compound	case	method	remark	result
bare W(110)	inhibitor layer of pyrrole (bound by pyrrole → C4H4N* + ½ H2), 1.48 nm² cell	rev-vdW-DF2//r2SCAN+rVV10	r2SCAN+rVV10 missed its lab check on layers' densities and losses	stepwise reaction energy per added molecule for a coverage increase from 0 to 0.7 molecules/nm² -1.82 eV; stepwise reaction energy per added molecule for a coverage increase from 0.7 to 1.3 molecules/nm² -1.82 eV; stepwise reaction energy per added molecule for a coverage increase from 1.3 to 2 molecules/nm² -1.69 eV; stepwise reaction energy per added molecule for a coverage increase from 2 to 2.7 molecules/nm² -1.64 eV; stepwise reaction energy per added molecule for a coverage increase from 2.7 to 3.4 molecules/nm² -0.47 eV; stepwise reaction energy per added molecule for a coverage increase from 3.4 to 4 molecules/nm² -0.50 eV
bare (111)-oriented copper surface	ordered monolayer of the carboxylic acid C12H22O2 (R-COOH → RCOO* + ½ H2, R = undec-10-enyl)	r2SCAN+rVV10 on rev-vdW-DF2 geometries	not checked against measurements; a small difference, which magnifies errors	differential reaction energy per molecule from 3.64 to 4.55 molecules/nm² (negative = favorable) -1.6 eV; differential reaction energy per molecule from 4.55 to 5.21 molecules/nm² (negative = favorable) -1.8 eV
bare (110)-oriented molybdenum surface	ordered monolayer of the phosphonic acid C11H25O3P (R-PO(OH)2 → RPO3H* + ½ H2, R = undecyl)	optB88-vdW on rev-vdW-DF2 geometries	not checked against measurements; a small difference, which magnifies errors	differential reaction energy per molecule from 3.58 to 4.09 molecules/nm² (negative = favorable) -5.2 eV; differential reaction energy per molecule from 4.09 to 4.77 molecules/nm² (negative = favorable) -4.9 eV
amorphous Al2O3 with 7.2 OH per nm²	inhibitor layer of 1-octanethiol (bound by OctSH + OH* → C8H17S* + H2O), 1.11 nm² cell	rev-vdW-DF2//r2SCAN+rVV10	r2SCAN+rVV10 missed its lab check on layers' densities and losses; one patch of a glass that a learned potential made; the full layer is unfavourable at 200 °C and 100 Pa; the slab has a lower form	stepwise reaction energy per added molecule for a coverage increase from 3.6 to 4.5 molecules/nm² 0.34 eV; stepwise reaction energy per added molecule for a coverage increase from 4.5 to 5.4 molecules/nm² 0.33 eV
clean monoclinic HfO₂(1̄11)	ordered monolayer of the thiol C7H8S (R-SH → RS* + H*, R = benzyl, H* on a surface anion)	rev-vdW-DF2	not checked against measurements; a small difference, which magnifies errors; at one density or more, protons moved, so the layer isn't quite the equation's product	differential reaction energy per molecule from 2.29 to 4.58 molecules/nm² (negative = favorable) -1.1 eV
(101) surface of α-cristobalite SiO₂ with an areal chlorine density of 4.9 nm⁻²	inhibitor layer of aniline (bound by aniline + Cl* → C6H6N* + HCl), 1.63 nm² periodic slab model	optB88-vdW//r2SCAN+rVV10	r2SCAN+rVV10 missed its lab check on layers' densities and losses; this layer may not form	stepwise reaction energy per added molecule for a coverage increase from 3.7 to 4.3 molecules/nm² -0.26 eV; stepwise reaction energy per added molecule for a coverage increase from 4.3 to 4.9 molecules/nm² -0.27 eV
bare (0001)-oriented ruthenium surface	ordered monolayer of the phosphonic acid C12H11O3P (R-PO(OH)2 → RPO3H* + ½ H2, R = biphenyl-4-yl)	r2SCAN+rVV10 on rev-vdW-DF2 geometries	not checked against measurements; a small difference, which magnifies errors	differential reaction energy per molecule from 3.17 to 3.97 molecules/nm² (negative = favorable) -3.8 eV; differential reaction energy per molecule from 3.97 to 4.54 molecules/nm² (negative = favorable) -2.9 eV
bare TiN(100)	inhibitor layer of butyl(dimethylamino)dimethylsilane (bound by SiMe2(nBu)(NMe2) → SiC8H20N* + ½ H2), 1.78 nm² cell	RPBE//r2SCAN+rVV10	r2SCAN+rVV10 missed its lab check on layers' densities and losses; this layer may not form	stepwise reaction energy per added molecule for a coverage increase from 0 to 0.6 molecules/nm² 1.18 eV; stepwise reaction energy per added molecule for a coverage increase from 0.6 to 1.1 molecules/nm² 1.25 eV; stepwise reaction energy per added molecule for a coverage increase from 1.1 to 1.7 molecules/nm² 2.01 eV; stepwise reaction energy per added molecule for a coverage increase from 1.7 to 2.2 molecules/nm² 2.53 eV